[HSE06] wurtzite AlN (space group P63mc), Zr on Al's site next to interstitial N, charge +1, spin 1/2, about C1 symmetry, nucleus: Al with 4 N at 1.85 to 1.87 Å, 2.7 Å from the atom with the most spin (remark: the isotropic part lacks core polarization): a_iso(²⁷Al) = 61.0 MHz, ²⁷Al anisotropic hyperfine constant b (A∥ = a + 2b) = 7.50 MHz